Task: estimate the r²SCAN result for α-SrSiO3 in C2/c.
Answer: root-mean-square displacement of Sr along one axis at 298 K 0.082 Å, root-mean-square displacement of Si along one axis at 298 K 0.072 Å and root-mean-square displacement of O along one axis at 298 K 0.095 Å

Task: estimate the r²SCAN result for PrBO3 in #62.
Answer: ε∞ 3.56, lattice contribution to the static dielectric constant 9.47, RI 1.89, birefringence Δn 0.098, reflectance R (hν < Eg) 0.094 and electronic contribution to the polarizability 6.61 Å³ per formula unit